## AlSb, Br on the Sb site (Br(Sb))
r2SCAN+rVV10 results
Q_Bader(Br), q = +2: -0.85 e
Q_Bader(Br), q = 0: -0.91 e

## Bi3SbTe6 (R-3m), Br on Te's site, an ordered alloy, on the 3a site with 6 Bi neighbours at a mean 3.26 Å
r2SCAN+rVV10 results
Q_Bader(Br), q = +1: -0.64 e